Calculated properties

r²SCAN on r²SCAN+rVV10 geometries predicts that a free-standing (110) film of 10 cation layers cut from zinc blende (F-43m) GaN (indexed on a 4.5 × 4.5 × 4.5 Å cell, 2×2 cell, with 6 H2O taken up on each face per 57 Å² cell) (remark: not checked against measurements) has an energy relative to bulk wurtzite (P63mc) and isolated H<sub>2</sub>O at 0 K of -182.0 meV per cation and a ΔE of the parent bulk phase versus wurtzite (P63mc) of 13.8 meV per cation.